First-principles data

HfNb2TiO8 (Cmm2), (100) surface, 10.1 Å film by DFT-HSE06 -> electronic DOS in a window of about ±0.2 eV centered on the Fermi energy 0.107 states/eV per atom, DOS spin polarization near E$_{F}$ 79.78 %, maximum atom-resolved spin moment 0.689 μ_B
Ag7Cu3 (P4mm), (110) surface, 8.0 Å film by DFT-PBEsol (remark: doubtful) -> electronic DOS in a window of about ±0.2 eV centered on the Fermi energy 0.271 states/eV per atom
CaCoNiSi2 (I-4m2), (100) surface, 5.8 Å film by DFT-PBEsol -> electronic DOS in a window of about ±0.2 eV centered on the Fermi energy 0.610 states/eV per atom
ZrVSe$_{4}$ (P2$_{1}$), (001) face, 13.1 Å film by HSEsol -> electronic DOS in a window of about ±0.2 eV centered on the Fermi energy 0.084 states/eV per atom, DOS spin polarization near E$_{F}$ 21.11 %, maximum atom-resolved spin moment 1.570 μ_B
Sc5RuPd4 (P4/mmm), (110) surface, 6.9 Å film by BEEF-vdW (remark: doubtful) -> electronic DOS in a window of about ±0.2 eV centered on the Fermi energy 0.790 states/eV per atom
Hf$_{4}$InSn (P4/mcc), (101) face, 6.5 Å film by HSEsol -> electronic DOS in a window of about ±0.2 eV centered on the Fermi energy 0.656 states/eV per atom
Hf$_{4}$RuRh$_{3}$ (I4/mmm) by DFT-PBEsol -> electronic DOS in a window of about ±0.2 eV centered on the Fermi energy 0.819 states/eV per atom, VRH shear modulus G 47.49 GPa, VRH-averaged elastic modulus E 131.8 GPa, second-order elastic constant C$_{11}$ 266.1 GPa, second-order elastic constant C$_{12}$ 140.8 GPa, second-order elastic constant C$_{13}$ 180.0 GPa
ε-Cu3Sn (Pmmn), (001) surface, 4.8 Å film by HSEsol (remark: doubtful) -> electronic DOS in a window of about ±0.2 eV centered on the Fermi energy 0.239 states/eV per atom